DFT results

According to WC, H8As2ClF (F-43m) (remark: without LO-TO splitting) has an ω_max(Γ) of 2078 1/cm. According to MACE-MPA-0 (machine-learned potential), NpBi (Fm-3m) (remark: doubtful: the cell is unstable against strain in DFT) has a bulk modulus of 51 GPa. At the WC level, Ni5PtFe2 (Cmmm) (+1.5% biaxial (001) strain at constant perpendicular cell length) shows a density of states within about 0.2 eV of the Fermi energy of 0.739 states/eV per atom, a spin polarisation near the Fermi level of -58.06 % and a maximum site-projected spin moment of 2.937 μ_B. According to GAM, SnIn2Pt6Sb (P-6m2) has a cell volume per atom of 19.9 Å³ per atom. According to r²SCAN, Be3Cd5S7Te (Cm) (-3% uniaxial deformation along [010], cell otherwise fixed) has a direction-averaged hole mass m_h (harmonic mean) of 0.564 m₀, an energy relative to the unstrained structure of 6.575 meV per atom and a uniaxial stress (tension positive) of -3.055 GPa. According to DD-RSH-CAM, C12H10I2CdN2O4 (P-1) has a calculated lowest direct band-gap energy E_dir of 4.317 eV. According to GFN1-xTB (tight binding), 4H-SiC (P63mc) (+2.4% shear strain between [1-100] and [0001]) has a direction-averaged hole mass m_h (harmonic mean) of 1.006 m₀, an energy relative to the unstrained structure of 2.317 meV per atom and a shearing stress (τ) of 2.733 GPa. In the lab, unstrained SiC (4H, P63mc) shows a hole mass of 1 m_e (density-of-states). At the PET-OMat-S (machine-learned potential) level, Ir3PtZr2Si4 (P-4m2) (remark: without LO-TO splitting) shows an ω_max(Γ) of 500 1/cm. According to HSEsol, Pd2PtSe6 (C2/m) has a density of states within about 0.2 eV of the Fermi energy of 0.236 states/eV per atom. At the SCAN+rVV10 level, NbLaBa2O6 (C2/m) shows a calculated lowest direct band-gap energy E_dir of 3.728 eV. At the WC level, GaBN2 (P3m1) shows an electron effective mass m* of 0.38 m₀. According to optB86b-vdW, Sr2Cr2O5 (Pmmm) (no spin) (remark: doubtful) has a density of states within about 0.2 eV of the Fermi energy of 0.734 states/eV per atom. At the GGA-PBEsol level, ZrNi4Au4 (I4/mmm) (on the lattice of ZrPd4Au4) shows a density of states within about 0.2 eV of the Fermi energy of 0.585 states/eV per atom. At the GGA-PBEsol level, RuW5Ta6 (Immm) shows a formation energy of -0.17 eV atom⁻¹. At the GGA-PBEsol level, Ti4SrBa5O14 (Amm2) (uniaxial strain ε = -0.5% along [001]) shows an energy relative to the unstrained structure of 0.222 meV per atom and a uniaxial stress (tension positive) of -0.886 GPa. At the SevenNet-l3i5 (machine-learned potential) level, CuAgCo2 (Pmma) shows a relative energy E_rel (reference: P4mm ordering) of -12.79 meV per atom.